First-principles data

Formula & Symmetry & Functional & m_e* [m₀] \\
\hline
Rb2PrDyTe4 & P2/m & r2SCAN+rVV10 & 0.52 \\
C13H20ClN3O2 & P-1 & r2SCAN+rVV10 & 9.80 \\
RbTl2UBr6 & R3 & r2SCAN+U & 2.90 \\
RbKSiOSeS & P-1 & r2SCAN+rVV10 & 0.39 \\